- hydroxylated (101) face of α-cristobalite SiO2 with 4.9 OH nm⁻² present as single silanols, band of the Hf-Cl stretch of Cl bonded to Hf (the lower in wavenumber of 2 such; one mode per cell) at the reacting site after the step Si-O-H* + HfCl4 → Si-O-HfCl3* + HCl (earlier: SiCl4 binds at O-H and loses Cl as HCl, then H2O replaces the grafted group's Cl with OH, releasing HCl (three times)), 1.6 nm² cell: PBEsol (remark: not checked against measurements; the product may have lower forms; less sure, as it couples to atoms that were held; rough, from few k-points) integrated IR absorption intensity per cell, summed over both in-plane polarisations 8.7 km/mol